## TaW6Mo (No. 123), neutral Mo-on-W antisite defect (MoW) (site 3 of 3), 32-atom cell, from the pure elements
r2SCAN results
defect formation energy: -0.03 eV

## NaCl-type ScP, neutral Sc vacancy (VSc), 32-atom cell, P-rich
LDA results
defect formation energy: 3.29 eV

## Pt2S3 (R-3m), neutral S vacancy (site 2 of 3), 30-atom cell, S-rich
PET-MAD-S 1.6 (machine-learned potential) results
remark: doubtful: it includes the strain energy of another functional's geometry
defect formation energy: 1.93 eV

## PbSn2Te3 (Immm), neutral Pb vacancy, 30-atom cell, from the pure elements
r2SCAN results
remark: doubtful
defect formation energy: 0.77 eV

## VW2CN2 (No. 156), neutral C vacancy (Vac_C), 24-atom cell, from the pure elements
r2SCAN results
defect formation energy: 2.30 eV

## Y3IrAl3SnGe (P3), neutral Y vacancy, 27-atom cell, from the pure elements
HSE06 results
remark: doubtful: it includes the strain energy of another functional's geometry
defect formation energy: 3.23 eV

## WMoIrAg (No. 25), neutral Ag vacancy (VAg) (next to 4 Ag, 2 Mo and 6 W), 32-atom cell, from the pure elements
PBEsol results
defect formation energy: 1.77 eV

## Ga2Al2P3As (Pm), neutral Al vacancy (next to 2 As and 2 P), 32-atom cell, from the pure elements
r2SCAN results
defect formation energy: 4.80 eV

## SnPt3S8, neutral Pt-on-S antisite defect (PtS) (site 1 of 4) in a sheet, 36-atom cell, from the pure elements
r²SCAN+SOC results
remark: doubtful: it includes the strain energy of another functional's geometry
defect formation energy: 2.26 eV

## Pb2CdSn3S6 (No. 2), neutral Sn self-interstitial (Sn_i), 36-atom cell, from the pure elements
PBEsol results
defect formation energy: 2.50 eV

## RbTlC2O6 (No. 148), neutral Rb vacancy (VRb), 40-atom cell, from the pure elements
r2SCAN results
defect formation energy: 5.39 eV

## YGaAl2 (P4/mmm), neutral Y interstitial, 32-atom cell, from the pure elements
rev-vdW-DF2 results
remark: doubtful: it includes the strain energy of another functional's geometry
defect formation energy: 0.90 eV

## ordered In0.25Ga0.25Al0.5N (No. 38), neutral In vacancy (VIn), 32-atom cell, from the pure elements
PET-OMat-S+D3(BJ) (machine-learned potential) results
defect formation energy: 5.90 eV

## Ta15Ru (No. 221), neutral O interstitial defect (O_i), 32-atom cell, Ru-rich
r2SCAN results
defect formation energy: -4.01 eV

## TaNb2P3 (No. 8), neutral Nb-on-Ta antisite defect (NbTa) (site 2 of 2), 48-atom cell, from the pure elements
vdW-DF-C09 results
remark: doubtful: it includes the strain energy of another functional's geometry
defect formation energy: -0.16 eV

## Y3NiGa3Si2 (No. 157), neutral Si vacancy (VSi), 27-atom cell, from the pure elements
HSE06 results
remark: doubtful: it includes the strain energy of another functional's geometry
defect formation energy: 1.24 eV

## Y3CuGa2Al3 (No. 157), neutral Al vacancy (VAl), 27-atom cell, from the pure elements
r²SCAN+SOC results
remark: doubtful: it includes the strain energy of another functional's geometry
defect formation energy: 1.81 eV

## CaIn2O4 (No. 63), neutral Ca vacancy (VCa), 28-atom cell, from the pure elements
optB88-vdW results
remark: doubtful: it includes the strain energy of another functional's geometry
defect formation energy: 9.80 eV

## Ca2Pt4Zn3Ga (P-4m2), neutral Ga-on-Pt antisite (site 1 of 3), 30-atom cell, from the pure elements
N12 results
remark: doubtful: it includes the strain energy of another functional's geometry
defect formation energy: 0.83 eV

## BaBiSe3 (No. 2), neutral Se vacancy (VSe) (4-fold site), 30-atom cell, from the pure elements
SCAN+rVV10 results
remark: doubtful: it includes the strain energy of another functional's geometry
defect formation energy: 0.58 eV

## TiTe (P4/nmm), neutral C interstitial, 32-atom cell, Ti-rich
PET-MAD-S 1.6 (machine-learned potential) results
remark: doubtful: it includes the strain energy of another functional's geometry
defect formation energy: 1.76 eV

## Zr3S4Se2 (No. 164), neutral S vacancy (VS) (site 1 of 2), 36-atom cell, from the pure elements
r2SCAN results
remark: doubtful: it includes the strain energy of another functional's geometry
defect formation energy: 4.03 eV

## Mg2Ir3Zn3 (No. 38), neutral N interstitial defect (N_i), 24-atom cell, from the pure elements
BLYP results
remark: doubtful: it includes the strain energy of another functional's geometry
defect formation energy: 1.25 eV

## Na2ZnO2 (P21/c), neutral Na vacancy (site 2 of 2), 40-atom cell, from the pure elements
LDA results
remark: doubtful: it includes the strain energy of another functional's geometry
defect formation energy: 3.44 eV

## ordered NbAs0.5P0.5 (No. 7), neutral F interstitial defect (F_i), 32-atom cell, from the pure elements
rev-vdW-DF2 results
remark: doubtful: it includes the strain energy of another functional's geometry
defect formation energy: -0.90 eV

## KLi6TaO6 (No. 166), neutral Ta vacancy (VTa), 56-atom cell, from the pure elements
rev-vdW-DF2 results
remark: doubtful: it includes the strain energy of another functional's geometry
defect formation energy: 17.92 eV

## Y8SbAs3Te4 (No. 166), neutral Te vacancy (VTe) (site 1 of 2), 32-atom cell, from the pure elements
MACE-MPA-0 (machine-learned potential) results
defect formation energy: 3.60 eV

## Sc4ZrCu (No. 123), neutral Sc vacancy (VSc) (12-fold site), 24-atom cell, from the pure elements
SevenNet-l3i5 (machine-learned potential) results
defect formation energy: 1.69 eV

## Ba5InAl5 (No. 187), neutral Ba vacancy (VBa) (5-fold site), 33-atom cell, from the pure elements
LDA results
remark: doubtful: it includes the strain energy of another functional's geometry
defect formation energy: 2.39 eV

## TaMo3Se7Te (No. 8), neutral Mo vacancy (VMo) (next to 6 Se), 24-atom cell, from the pure elements
rVV10 results
remark: doubtful: it relaxed to a cell whose proportions differ from the given one's by over 8%
defect formation energy: 3.36 eV

## Hf2RuZn (No. 123), neutral Zn-on-Ru antisite defect (ZnRu), 32-atom cell, from the pure elements
PBEsol results
defect formation energy: 1.02 eV

## HfPd6In (No. 123), neutral In-on-Pd antisite defect (InPd) (next to 4 In and 8 Pd), 32-atom cell, from the pure elements
r2SCAN results
defect formation energy: 0.01 eV